Simulation summary

crystal	space group	case	theory	lowest optical phonon at the zone centre (negative if imaginary) [cm⁻¹]
titanium molybdenum zirconium nitride Ti2MoZr6N3	#12	-2% uniaxial deformation along [010]	PET-MAD-S 1.6 (machine-learned potential)	83.56
Ag2InGaSe2Te2	C2	-	DFT-r2SCAN	23.06